Computed values

crystal & system & functional & remark & result \\
\hline
amorphous HfO2 with 6.7 OH per 100 Å² of surface & reaction O-H* + HfCp(OMe)3 → O-Hf(OMe)3* + CpH (HfCp(OMe)3 = (cyclopentadienyl)trimethoxohafnium) at a full inhibitor layer of (dimethylamino)trimethylsilane (bound by SiMe3(NMe2) + H* → SiC3H9* + C2H7N; 2.5 per nm²), surface cell area 1.19 nm² & HSE06-D3(BJ)//r2SCAN+rVV10 & not checked against measurements; one patch of a glass that a learned potential made & transition-state energy relative to the separated reactants 1.31 eV; barrier height measured from the adsorbed state 2.30 eV; shift of the transition-state energy by the inhibitor, inhibited less uninhibited surface, each at its best site 2.91 eV; adsorbed-product state energy with respect to the isolated reactants 1.08 eV; overall reaction energy, separated reactants to separated products -0.67 eV \\
bare Ru(0001) surface & bis(cyclopentadienyl)cobalt adsorbed on a full inhibitor layer of bis(dimethylamino)dimethylsilane (bound by SiMe2(NMe2)2 → SiC6H17N2* + ½ H2; 1.9 per nm²), less one molecule per cell,, surface cell area 1.57 nm² & optB88-vdW//r2SCAN+rVV10 & not checked against measurements & E_ads of the molecule (negative = bound) -1.06 eV \\
bare W(110) & reaction C8H10N* + H2O → PhNMe2 + OH* at a full inhibitor layer of N,N-dimethylaniline (bound by PhNMe2 → C8H10N* + ½ H2; 2.0 per nm²), 1.48 nm² cell & rev-vdW-DF2//r2SCAN+rVV10 & r2SCAN+rVV10 missed its lab check on layers' densities and losses; a higher saddle may lie on the way; a lower path may exist & barrier height measured from the adsorbed state 1.36 eV; transition-state energy relative to the separated reactants 1.13 eV \\
methylated amorphous SiO2 with 2.8 Si-CH3/nm² and 1.4 OH/nm² (model of SiOCH) & reaction O-H* + Mn(iPr-amd)2 → O-Mn(iPr-amd)* + HiPr-amd (Mn(iPr-amd)2 = bis(N,N'-diisopropylacetamidinato)manganese), surface cell area 1.45 nm² & rev-vdW-DF2//r2SCAN+rVV10 & not checked against measurements; one patch of a glass that a learned potential made; the slab may have a lower form & adsorbed-product state energy with respect to the isolated reactants -1.80 eV; overall reaction energy, separated reactants to separated products -0.33 eV; ΔE_des (gaseous product) 1.47 eV \\
bare Cu(100) surface & reaction RuO4 → RuO3* + O*, 10 Pa gas pressure, 1.01 nm² cell & transition-state theory on r2SCAN+rVV10 & this method missed its lab check on sticking probabilities; a higher saddle may lie on the way; the path was followed in a higher electronic state & Arrhenius parameter Ea for the rate constant from the adsorbed state at 250 °C 0.22 eV; log10 of the frequency factor for reaction of the adsorbed molecule in s⁻¹ at 250 °C 12.0; log10(k/s⁻¹) from the adsorbed state at 250 °C 9.8; log10 of the backward rate constant (s⁻¹) at 250 °C 4.2; log10 of the fraction of impinging molecules that react at 250 °C 0.0 \\
β-Si3N4(0001) terminated with 6.0 Cl/nm² and 6.0 NH/nm² & reaction N-H* + RuCp2 → N-Ru(C5H5)* + CpH (RuCp2 = bis(cyclopentadienyl)ruthenium), surface cell area 1.50 nm² & r2SCAN+rVV10 & - & lower bound on the saddle-point imaginary frequency 1437 1/cm; zero-point energy of the transition state less that of the separated reactants -0.18 eV \\
bare TiN(100) surface & reaction Ru(tmm)(CO)3 → Ru(tmm)(CO)2* + CO* (Ru(tmm)(CO)3 = tricarbonyl(trimethylenemethane)ruthenium) at a full inhibitor layer of iodoethane (bound by EtI → C2H5* + I*; 1.7 per nm²), surface cell area 1.78 nm² & r2SCAN+rVV10 & not checked against measurements; an unconfirmed saddle & transition-state energy relative to the separated reactants -0.21 eV; shift of the transition-state energy by the inhibitor, inhibited less uninhibited surface, each at its best site 0.56 eV \\